formula & system & method & remark & result \\
\hline
Zr(NMe2)4 adsorbed on bare α-Al2O3(0001) & molecular adsorbate, areal density 0.73 nm⁻² & r2SCAN+rVV10 & - & adsorbate charge state from Bader charge analysis (net charge, electron gain negative) -0.15 e; adsorption-induced vacuum level shift -0.69 eV \\
WF$_6$ adsorbed on amorphous HfO$_2$ with 6.7 F per nm² & molecular adsorbate, areal density 0.84 nm⁻² & r2SCAN+rVV10 & one small patch, and a learned potential made the glass; the surface is metastable, as it has a lower form; a bond of the surface opens & adsorbate charge state from Bader charge analysis (net charge, electron gain negative) -0.47 e; adsorption-induced vacuum level shift 0.88 eV \\
Al(CH$_3$)$_2$ adsorbed on the Ru (10-11) facet & - & rev-vdW-DF2 & some starts fell apart, so it may be short-lived & sum of net atomic Bader charges over the adsorbate 0.78 e; adsorption-induced work function change at a coverage of one adsorbate per 0.93 nm² -0.42 eV; highest harmonic vibrational frequency of the adsorbate 3017 cm-1 \\
atomic N adsorbed on Si/Ti-terminated C54-TiSi2(131) (axes a < b < c) & - & rev-vdW-DF2 & - & sum of net atomic Bader charges over the adsorbate -1.74 e; adsorption-induced work function change at a coverage of one adsorbate per 1.11 nm² 0.14 eV; highest harmonic vibrational frequency of the adsorbate 620 cm-1 \\
CHCHC adsorbed on the Ir (111) facet & - & rev-vdW-DF2 & - & sum of net atomic Bader charges over the adsorbate -0.48 e; adsorption-induced work function change at a coverage of one adsorbate per 1.03 nm² -0.57 eV; highest harmonic vibrational frequency of the adsorbate 3046 cm-1 \\
HCl/CoSi$_2$(111) (Si termination, SiCl precoverage 5.4 nm⁻²) & simulation cell of 1.12 nm² in the surface plane & rev-vdW-DF2 & - & sum of net atomic Bader charges over the adsorbate -0.08 e; adsorption-induced work function change 0.15 eV; highest harmonic vibrational frequency of the adsorbate 2442 cm-1 \\
acetylacetone (enol) adsorbed on Si(111), with one Cl on each top Si atom & molecular adsorbate, areal density 0.87 nm⁻² & r2SCAN+rVV10 & - & adsorbate charge state from Bader charge analysis (net charge, electron gain negative) 0.01 e; adsorption-induced vacuum level shift -0.05 eV \\
Ti(CH$_3$)Cl$_2$* on Al-terminated Al$_3$Ti(110) & - & rev-vdW-DF2 & - & sum of net atomic Bader charges over the adsorbate -1.08 e; adsorption-induced work function change at a coverage of one adsorbate per 1.4 nm² 0.06 eV; highest harmonic vibrational frequency of the adsorbate 2995 cm-1 \\
CH3C(CH2)(CH3)N adsorbed on Si-terminated Mo5Si3(110) & - & rev-vdW-DF2 & - & sum of net atomic Bader charges over the adsorbate -1.72 e; adsorption-induced work function change at a coverage of one adsorbate per 1.01 nm² -0.57 eV; highest harmonic vibrational frequency of the adsorbate 3009 cm-1 \\
atomic H adsorbed on Mo(321) precovered with 13.5 H per nm² & 1.11 nm² cell & rev-vdW-DF2 & - & sum of net atomic Bader charges over the adsorbate -0.41 e; adsorption-induced work function change -0.02 eV; highest harmonic vibrational frequency of the adsorbate 1204 cm-1 \\
CH$_2$CHCHC adsorbed on the Rh (111) facet & - & rev-vdW-DF2 & - & sum of net atomic Bader charges over the adsorbate -0.34 e; adsorption-induced work function change at a coverage of one adsorbate per 1.01 nm² -0.63 eV; highest harmonic vibrational frequency of the adsorbate 3083 cm-1 \\
B$_2$H$_6$ adsorbed on hydroxylated wurtzite ZnO(10-10), with 3.0 terminal OH, 3.0 bridging OH and 3.0 H$_2$O per nm² & molecular adsorbate, areal density 0.75 nm⁻² & r2SCAN+rVV10 & at best metastable, as a reacted form is lower in r2SCAN+rVV10 & adsorbate charge state from Bader charge analysis (net charge, electron gain negative) 0.00 e; adsorption-induced vacuum level shift 0.01 eV \\
SiBrI* on Si-terminated TaSi$_2$(10-12) & - & rev-vdW-DF2 & some starts fell apart, so it may be short-lived & sum of net atomic Bader charges over the adsorbate -0.33 e; adsorption-induced work function change at a coverage of one adsorbate per 1.53 nm² -0.09 eV; highest harmonic vibrational frequency of the adsorbate 447 cm-1 \\
CH2CH adsorbed on Mo/Si-terminated tetragonal MoSi2(110) & - & rev-vdW-DF2 & - & sum of net atomic Bader charges over the adsorbate -1.03 e; adsorption-induced work function change at a coverage of one adsorbate per 1.25 nm² -0.08 eV; highest harmonic vibrational frequency of the adsorbate 3048 cm-1 \\
F adatom on a bare Co(0001) slab & adsorbate surface density 1.19 × 10¹⁸ m⁻² & r2SCAN+rVV10 & - & adsorbate charge state from Bader charge analysis (net charge, electron gain negative) -0.72 e; work function change upon adsorption 0.10 eV; absolute value of the Hirshfeld magnetic moment on the adsorbate 0.11 μB \\
TiCl$_4$ on Ge(100)(2×1) with a single OH and a single H on each dimer, the OH groups aligned on one side of the row & molecular adsorbate, areal density 0.78 nm⁻² & r2SCAN+rVV10 & - & adsorbate charge state from Bader charge analysis (net charge, electron gain negative) -0.13 e; adsorption-induced vacuum level shift 0.68 eV \\
AsH$_3$ adsorbed on the fluorinated m-ZrO$_2$(-111) surface with a surface F density of 18.0 nm⁻² & molecular adsorbate, areal density 0.75 nm⁻² & r2SCAN+rVV10 & the surface is metastable, as it has a lower form; a bond of the surface opens & adsorbate charge state from Bader charge analysis (net charge, electron gain negative) 0.15 e; adsorption-induced vacuum level shift -0.41 eV \\
WOCl$_4$ on Si$_{0.5}$Ge$_{0.5}$(100)-(2×1):H, one H on every dimer atom & molecular adsorbate, areal density 0.82 nm⁻² & r2SCAN+rVV10 & the gap nearly closes, so it's sensitive to the cell and method; one random arrangement of the alloy & adsorbate charge state from Bader charge analysis (net charge, electron gain negative) -0.13 e; adsorption-induced vacuum level shift 0.54 eV \\
CH2C(O)CHC(O)O adsorbed on Cu(111) & - & rev-vdW-DF2 & - & sum of net atomic Bader charges over the adsorbate -1.46 e; adsorption-induced work function change at a coverage of one adsorbate per 0.9 nm² 0.16 eV; highest harmonic vibrational frequency of the adsorbate 3130 cm-1 \\
octafluorocyclobutane adsorbed on bare RuAl(110) & molecular adsorbate, areal density 1.00 nm⁻² & r2SCAN+rVV10 & - & adsorbate charge state from Bader charge analysis (net charge, electron gain negative) -0.08 e; work function change upon adsorption -0.25 eV \\
SiCl4 adsorbed on α-quartz SiO2(10-10) with 7.6 vicinal silanols per nm² & molecular adsorbate, areal density 0.76 nm⁻² & r2SCAN+rVV10 & - & adsorbate charge state from Bader charge analysis (net charge, electron gain negative) 0.01 e; adsorption-induced vacuum level shift -0.02 eV \\
HfHN adsorbed on Hf/N-terminated HfN(100) & - & rev-vdW-DF2 & the program warned about an electronic state & sum of net atomic Bader charges over the adsorbate -0.87 e; adsorption-induced work function change at a coverage of one adsorbate per 1.03 nm² 0.67 eV; highest harmonic vibrational frequency of the adsorbate 1319 cm-1 \\
atomic Cu adsorbed on Al-terminated θ-CuAl2(001) precovered with 8.2 Cl per nm² & 1.46 nm² cell & rev-vdW-DF2 & the surface itself rearranges; an adsorbed atom has sunk below the surface & sum of net atomic Bader charges over the adsorbate -1.56 e; adsorption-induced work function change 0.15 eV; highest harmonic vibrational frequency of the adsorbate 203 cm-1 \\
surface-bound SiClN(C(CH$_3$)(NCH(CH$_3$)$_2$))(CH(CH$_3$)$_2$) on the Si-terminated (111) facet of NiSi$_2$ & - & rev-vdW-DF2 & - & sum of net atomic Bader charges over the adsorbate -0.25 e; adsorption-induced work function change at a coverage of one adsorbate per 1.54 nm² -1.13 eV; highest harmonic vibrational frequency of the adsorbate 3102 cm-1 \\